Simulation summary

Compound & Space group & System & Theory & Remark & Result \\
\hline
amorphous In-Ga-Zn oxide (In:Ga:Zn = 2:1:1) & - & O atom (neighbours Ga at 1.89 Å (which has 5 O), Zn at 2.07 Å (5 O), Zn at 2.09 Å (4 O), In at 2.14 Å (5 O)), defect-free, quenched sample 6, 1 eV broadening, energy scale calibrated to ZnO's measured peak & r²SCAN with half a core hole & not checked against measurements; a learned potential made the glass & oxygen K-edge photoabsorption cross section at peak 1 of 2 1.16 Mb; oxygen K-edge photoabsorption cross section at peak 2 of 2 1.09 Mb \\
Ga vacancy with added 3 H near the interface of amorphous Al$_2$O$_3$ on amorphous InGaZnO$_4$ & - & 2.2 Å into the amorphous InGaZnO4 from interface 1 & HSE06 & one site in one model; a metastable level; the glass itself may hold the carrier; the passivant doesn't stay bonded at the defect; the defect moves or rebonds away from this site; includes a wider rearrangement of the stack; its depth differs with its charge; this method missed its lab check & thermodynamic transition level ε(+1/0) relative to the valence band maximum of amorphous InGaZnO$_4$ 0.77 eV \\
clean Al(111) & - & Co atom (in C6H5CoO; bonded to 6 C, and to 3 Al of the surface) of the adsorbed product of the step CoCp(CO)2 → Co(C5H5)(CO)* + CO*, coverage 0.91 per nm² & r²SCAN on r²SCAN+rVV10 geometries & the product may have lower forms & ground-state q$_{Bader}$(Co) -0.47 e; Co Bader charge (core-hole state, incl. hole charge) -0.19 e; Bader electron gain ΔN of the adsorbate in response to core ionization (overestimates the transferred charge) 0.64 \\
ferroelectric orthorhombic HfO$_2$ & - & La-on-Hf substitution, net spin 3 μB at charge +2 and 2 μB at charge +1 & DD-r²SCAN & the same atoms are lower as another defect; the spin is unsure; the host itself traps this carrier about as well & double donor level (+2/+1) above E$_v$ 0.77 eV; double donor level (+2/+1) below E$_c$ 6.11 eV \\
one additional Br atom incorporated in an amorphous TaN matrix & - & in one cell, at the highest saddle of the easiest endless path, with nearby atoms Ta 2.44, Ta 2.52, Ta 2.57, N 2.63, N 2.63, N 2.67, N 2.73, N 2.74, Ta 2.93, Ta 3.04 Å away, without zero-point energy & PBEsol on rescaled r²SCAN geometries & not checked against measurements; a site's energy may be too low, if the glass itself settled; a most stable site has a host atom moved to another place, and a lower one may have been missed; for H in metallic glasses such barriers are mostly above the measured ones; a learned potential made the glass & activation energy of the diffusion coefficient 5.44 eV \\
wurtzite AlN & P63mc & Hf on Al's site next to a vacancy of N, charge 0, spin 1, about Cs symmetry, nucleus: Al with 4 N at 1.87 to 1.90 Å, 5.31 Å from the atom with the most spin, mean of 2 alike & PBEsol on HSE06 geometries & the isotropic part lacks core polarization & a$_{iso}$(²⁷Al) 11.8 MHz; axial part b of the aluminum-27 hyperfine interaction (A∥ = A$_{iso}$ + 2b) 0.92 MHz \\
clean Y$_2$O$_3$(111) surface of the bixbyite phase & - & reaction YCl3(PMe3)* + PMe3(g) → YCl3(PMe3)2* at a top Y atom (originally bonded to 5 O), 1.94 nm² cell & ωB97M-V//r²SCAN+rVV10 & not checked against measurements; a state may be metastable & reaction energy of the ligand's uptake -0.70 eV \\
amorphous GaZnO_x (Ga/Zn = 1/5) & - & O atom (bonded to 4 Zn at 1.93 to 2.03 Å), defect-free, quenched sample 4 & LAK on r²SCAN geometries & such values missed their lab check; a learned potential made the glass; the sign means little, as η is near 1 & ¹⁷O quadrupolar coupling constant C_Q 1.80 MHz \\
Ti5Si3 & P63/mcm & Mg migration by the vacancy mechanism, on Ti's site, paired with a vacancy of Ti & optB86b-vdW on r²SCAN geometries & the same calculation in r2SCAN missed its lab check; a structure wasn't relaxed in its final electronic state & activation energy of diffusion at a fixed vacancy concentration 2.60 eV \\
H interstitial in amorphous In-Ti-O (In:Ti = 5:1) & - & charge -1, as a hydroxyl whose O is bonded to In at 2.23 Å, In at 2.34 Å, In at 2.38 Å, with the next O 1.85 Å from H & r²SCAN & a learned potential made the glass; this method's wavenumbers just missed their lab check & harmonic vibrational frequency of the O-H stretch 3450 cm⁻¹; O–H distance 0.980 Å; net atomic charge of H from Bader analysis 0.60 e \\
Pbca Hf$_{0.5}$Zr$_{0.5}$O$_2$ doped with 3.12% Mg on the cation sublattice, with 1.56% charge-compensating plus 1.56% uncompensated vacancies on the O sublattice & - & stress-free, one quasi-random Zr16Hf15MgO62 cell & PBEsol & not checked against measurements & smallest pseudocubic lattice constant 5.007 Å; length of the middle pseudocubic axis 5.068 Å; largest pseudocubic lattice parameter 5.221 Å \\
amorphous indium gallium zinc oxide with an atomic ratio of In:Ga:Zn = 1:3:2 & - & O atom (bonded to 2 Ga and 2 Zn; 2.72 Å from the defect) at an O vacancy (charge +2; the missing O was bonded to 3 Ga and 1 Zn; nearest metals Ga at 2.1 Å, Ga at 2.3 Å, Ga at 2.3 Å, Zn at 2.4 Å and Ga at 3.0 Å) & r²SCAN & not checked against measurements; a learned potential made the glass; without the cell's charged background, about 0.2 eV higher per unit of positive charge; with the core hole its sign may differ & ΔE$_B$(O 1s, initial state) with respect to the pristine-film O average 0.94 eV; initial-state O 1s core-level shift (CLS) from the same atom's binding energy in the pristine structure 0.53 eV \\
diamond-cubic Ge & Fd-3m & Al on Ge's site next to interstitial Li, in its lowest form at each charge & HSE06 & - & lowest eigenvalue of the elastic dipole tensor in charge state 0 (positive for lattice expansion) 3.5 eV; second-largest principal component of the elastic dipole tensor for charge state 0 (positive if the defect expands the lattice) 3.5 eV; largest principal value of the elastic dipole tensor in charge state 0 (positive for lattice expansion) 5.0 eV \\
HfZrO4 & Pc & N on O's site next to Si on Hf's site, polar orthorhombic phase, Hf and Zr in alternate (001) planes, charge +2, at a 4-fold site of O, C1 symmetry, local vibrational mode: the 2nd highest of 4 & r²SCAN & - & mode kinetic energy fraction on the defect Si 0.39; mode kinetic energy fraction on O at 1.64 Å from the defect's Si 0.36; mode kinetic energy fraction on O at 1.66 Å from the defect's Si 0.15 \\
the reaction Ir(EtCp)(chd)* → Ir(cyclo[C(CHCH3)CHCHCHCH])(chd)* + H* on Ir(111) precovered with 5.6 CO per nm² & - & 1.61 nm² cell, chd: 1,3-cyclohexadiene & optB88-vdW//rev-vdW-DF2 & the same calculation in rev-vdW-DF2 missed its lab check on clean surfaces' barriers & activation energy (E$_a$) relative to the adsorbed reactant state 0.92 eV; ΔE$_{TS}$ relative to the clean surface (gas-phase reference for both) 0.16 eV \\
Hf$_2$Si$_2$O$_5$N$_2$ in the amorphous state & - & reaction Hf-N + H2 → Hf-H + H-N of one molecule with one Hf-N bond, at one 2.01 Å bond picked for a low transition state, with the attacked Hf bonded to 3 O and 2 N, and the leaving N to 4 Hf at angles of 96°, 103° and 151° to the bond & rev-vdW-DF2 on r²SCAN+rVV10 geometries & not checked against measurements; a learned potential made the glass; the search is unsure in glasses with a metal & energy of the pre-reaction complex relative to the gas-phase molecule and the bare glass 0.14 eV \\
V_O in low-density a-InGaZnO$_4$ (4.75 g/cm³) & - & 31 sampled sites that can trap electrons, Fermi level at the conduction band minimum & DD-PBE0 & a learned potential made the glass; not checked against measurements & share of sites most stable in charge state 0 100 % \\
H/4H-SiC(11$\bar{2}$0) at 7.5 H per nm², starting from the bare surface & - & reaction H(g) → H(surface), 1.07 nm² cell & RPBE//r²SCAN+rVV10 & r2SCAN+rVV10 missed its lab check on metals & average reaction energy from zero to this coverage -3.39 eV \\
rutile TiO$_2$ & - & Os-on-Ti substitution, net spin 1 μB at charge -1 and 0 μB at charge -2 & r²SCAN & the spin is unsure; depends on the cell's size; such values missed their lab check & E$_{rel}$ (q = -1, from the q = -2 geometry) 0.37 eV; Huang–Rhys factor S for relaxation in charge state -1 from the geometry of charge state -2 8.3; ħω_eff, charge state q = -1, along the -1/-2 configuration coordinate 20 meV; E$_{rel}$ (q = -2, from the q = -1 geometry) 0.39 eV; Huang–Rhys factor S for relaxation in charge state -2 from the geometry of charge state -1 9.2; ħω_eff, charge state q = -2, along the -1/-2 configuration coordinate 20 meV \\
C replacing N in the TiN(001) / a-Al$_2$O$_3$ / TiN(001) stack with 5.2 O atoms per nm² in excess & - & in the electrode's outer plane at interface 1, at a site bonded to 5 Ti, 8.6×10¹³ per cm² & HSE06 & one site in one model & QTAIM atomic charge of C -1.79 e \\
the aqueous cleavage of the Si-O bond of SiH(SiH3)2-OH (a cluster model of silicon) by water (helped by H3PO4) & - & 3 further explicit waters, etchant at 1 mol/L, associative path & ωB97M-V/SMD//B3LYP-D4 & this method missed its lab check & Gibbs free energy barrier at 25 °C (largest rise from the reactants or any preceding minimum) 60.6 kJ/mol; lg(k/s⁻¹) per bond from Eyring theory at 25 °C and c(etchant) = 1 mol/L 2.2; Eyring log(k$_2$/M⁻¹ s⁻¹) per bond at 25 °C and infinite dilution 2.2 \\
HfO$_2$ in the antipolar Pbca structure, dual-substituted on the cation sublattice with 6.25% La and 6.25% Nb & - & clamped to the polar phase's (001) plane at +2% biaxial strain, in its own lowest orientation, one quasi-random Hf28La2Nb2O64 cell & r²SCAN+rVV10 & - & ECN(O) 3.3; average bond length of O 2.146 Å \\
the reaction MoO2I2* → MoO2I* + I* on Si-terminated Mo5Si3(110) & - & - & optB88-vdW//rev-vdW-DF2 & the same calculation in rev-vdW-DF2 missed its lab check; close to its periodic image, so may depend on the cell's size; it probably has a faster way to split; no saddle, as the path falls straight to the products & barrier along the proposed path, relative to the adsorbed reactant 0.22 eV; barrier along the proposed path, relative to the gas-phase reactant -3.13 eV \\
bare Ta(110) & - & N atom (bonded to 2 C and Si, and to Ta of the surface; one of 2 alike) of intact adsorbed SiMe2(NMe2)2, coverage 0.81 per nm² & PBEsol ΔSCF on r²SCAN+rVV10 geometries & its lab check passed, but had no case like this; at best metastable, as a reacted form is lower & E$_B$(N 1s) (E$_F$ = 0, calibrated to one experimental line) 400.07 eV \\